TiCuSi in P63/mmc by OFR2 → E_form -0.49 eV per atom
WTa₂Si₂C₅ in R3m by DFT-PBEsol → E_form 0.17 eV per atom
Ba2CaMgCd2P2As2 in Cm by DFT (LDA) (remark: doubtful: it includes the strain energy of another functional's geometry) → E_form -0.92 eV per atom
GeF₂O₃S₂ in P3₁21 by SevenNet-0 (machine-learned potential) (remark: doubtful: it includes the strain energy of another functional's geometry) → E_form -1.15 eV per atom
Sr2AuSn in Amm2 by hybrid DFT (HSE06) → E_form -0.64 eV per atom
Fe₂V₂O₇ in C2/c by DFT-PBEsol → E_form -1.91 eV per atom
Rh3Zn2As in P-3m1 by rSCAN (remark: doubtful: it includes the strain energy of another functional's geometry) → E_form -0.45 eV per atom
Mo3Cr2C2N3 in I4mm by MS1 (remark: doubtful: it includes the strain energy of another functional's geometry) → E_form -0.07 eV per atom
GdZn5 in P6/mmm by BEEF-vdW (remark: doubtful: it includes the strain energy of another functional's geometry) → E_form -0.25 eV per atom
Mo₅V₃ in Cmmm by DFT (r2SCAN) → E_form -0.13 eV per atom
SnZrMoSe6 in P3m1 by rVV10 → E_form -0.59 eV per atom
LaCoGe in P4/nmm by DFT (LDA) → E_form -0.66 eV per atom
Ba₄SnBr₁₀ in I4/m by SCAN (remark: doubtful: it includes the strain energy of another functional's geometry) → E_form -2.29 eV per atom
YTaN₂O in P3₂21 by MACE-MPA-0 (machine-learned potential) → E_form -1.94 eV per atom
Bi₂SbS₄ in Imma by DFT (LDA) (remark: doubtful: it relaxed to a cell whose proportions differ from the given one's by over 8%) → E_form -0.27 eV per atom
Sn₂PtS₄Se₂ in C2/m by HSE06+D3(BJ) (remark: doubtful: it includes the strain energy of another functional's geometry) → E_form -0.54 eV per atom